DFT results

Within r²SCAN, PbSe$_2$ (I4/mcm, tetragonal) is found to have a volume of 27.3 Å³ per atom.